Calculated properties

CaBeSi₂As₄ (space group No. 82)
functional: AFQMC on cohesion (against r²SCAN)
ΔE_coh (AFQMC − DFT): -0.02 eV/atom